DFT results

[r2SCAN] Ba2Au15In2 (space group R-3m): avg. Bader vol. (Ba) = 24.3 Å3, avg. Bader vol. (Au) = 20.7 Å3, avg. Bader vol. (In) = 19.5 Å3
[r2SCAN] Mg2Pd3Sn (space group R-3m): avg. Bader vol. (Mg) = 7.1 Å3, avg. Bader vol. (Pd) = 24.2 Å3, avg. Bader vol. (Sn) = 21.8 Å3
[r2SCAN] Zr4PtZn3 (space group Pmm2): avg. Bader vol. (Zr) = 16.4 Å3, avg. Bader vol. (Pt) = 25.7 Å3, avg. Bader vol. (Zn) = 20.1 Å3
[r2SCAN] Ca2Pt4Zn3Ge (space group P-4m2): avg. Bader vol. (Ca) = 13.7 Å3, avg. Bader vol. (Pt) = 25.1 Å3, avg. Bader vol. (Zn) = 13.6 Å3, avg. Bader vol. (Ge) = 16.5 Å3
[r2SCAN] tetragonal Pd5Pt4Si4 (space group I4/m, No. 87): avg. Bader vol. (Pd) = 15.6 Å3, avg. Bader vol. (Pt) = 17.9 Å3, avg. Bader vol. (Si) = 9.6 Å3
[r2SCAN] tetragonal HoGa6 (space group P4/nbm, No. 125): avg. Bader vol. (Ho) = 17.6 Å3, avg. Bader vol. (Ga) = 18.8 Å3
[r2SCAN+rVV10] orthorhombic Ba2AuS (space group Pmmn, No. 59): avg. Bader vol. (Ba) = 28.5 Å3, avg. Bader vol. (Au) = 42.8 Å3, avg. Bader vol. (S) = 37.2 Å3
[r2SCAN] Li2Ti2O5 (space group C2/m): avg. Bader vol. (Li) = 3.3 Å3, avg. Bader vol. (Ti) = 7.8 Å3, avg. Bader vol. (O) = 17.4 Å3